First-principles data

a free-standing (011) film of 8 cation layers cut from polar orthorhombic (Pca21) HfO2, polar axis c, with 4 H2O taken up on each face and 1 × (H⁺ taken off on the positive face and H⁺ added on the negative face) per 37 Å² cell; r2SCAN+rVV10 (remark: not checked against measurements); average cation Bader charge in cation layer 7 (counted from the positive polar surface) 2.66 e; average cation Bader charge in cation layer 8 (counted from the positive polar surface) 2.66 e
Ni segregant at the Ti-terminated Rh(111)/TiN(111) coincidence interface, 1 solute per 1.00 nm², 16:13 surface unit cell match, twist angle 13.9°, TiN strain -0.4% and -0.4%; r²SCAN (remark: this method missed its lab check; an idealized interface, with no sites tried inside the TiN; the conductor would break within itself first); change in Griffith work of interfacial separation per solute atom (Rice-Wang, negative if embrittling), solute on the rhodium fracture surface -0.07 eV; change in work of separation per unit area (solute on the Rh fracture surface) -0.01 J/m^2
the reaction Ru(CH3CH)Cp(CO)2* → RuCp(CO)2* + CH3CH* on Ru(0001); r2SCAN+rVV10//rev-vdW-DF2 (remark: this method puts whole depositions too far uphill); ΔE_rxn (species adsorbed separately) -0.93 eV
a (110) superlattice of perovskite SrTiO3 and BaTiO3, 2 and 2 cation planes in turn, stress-free; HSE06 on r2SCAN+rVV10 geometries (remark: not checked against measurements); ΔE vs. 0.5 SrTiO3 (perovskite) + 0.5 BaTiO3 (perovskite) 21.6 meV per formula unit
gas-phase ion-pair formation e⁻ + LaCl2(OiPr) → LaCl(OiPr)⁺ + Cl⁻ + e⁻; ωB97M-V//ωB97X-D3(BJ) (remark: not checked against measurements); thermochemical reaction threshold ΔE(0 K) 6.95 eV
α-quartz O2Si (space group #154), point defect Pt(i), ground-state structure at each charge state q; HSE (remark: the supercell may bias an open shell's anisotropy; not checked against measurements); Fermi level above EV at which the stable charge state changes between +2 and +1, for a hydrostatic volume change of -1.5% 1.932 eV; Fermi level above EV at which the stable charge state changes between +2 and +1, for a hydrostatic volume change of +1.5% 1.883 eV; defect level E(+2/+1) − Ev, (001) biaxial strain of -2% 1.934 eV; defect level E(+2/+1) − Ev in the most stable orientation, uniaxially stressed along [100] to -1% strain 1.917 eV; defect level E(+2/+1) − Ev in the most stable orientation, uniaxially stressed along [100] to +1% strain 1.915 eV
B2LuRu3 (space group #191); GGA-PBEsol (remark: not checked against measurements; the lattice has imaginary phonons at 295 K in one or more functionals); ballistic conductance per unit area across the (0001) plane 0.777 ×10¹⁵ S/m²; ballistic conductance per unit area across the (10-10) plane 0.577 ×10¹⁵ S/m²; ballistic conductance per unit area across the (11-20) plane 0.576 ×10¹⁵ S/m²; ballistic conductance per unit area across the (10-11) plane 0.743 ×10¹⁵ S/m²; direction-averaged specific Sharvin conductance 0.669 ×10¹⁵ S/m²
the reaction cyclo[CH2CH2CHCHCH]* → CpH* + H* on Si-terminated C54-TiSi2(111); optB88-vdW//rev-vdW-DF2 (remark: the same calculation in rev-vdW-DF2 missed its lab check); ETS − EIS, with the adsorbed reactant as initial state 0.77 eV